Computed values

rhombohedral CdHg$_{2}$Zn$_{2}$S$_{5}$ [No. 160]; r2SCAN (remark: doubtful: two programs disagree under PBEsol); mean κ$_{lat}$ (T = 300 K) 1.474 W/m-K; c-axis κ$_{lat}$ at 300 K 0.631 W/m-K; direction-averaged lattice contribution to the thermal conductivity at 300 K with every element isotopically pure 1.496 W/m-K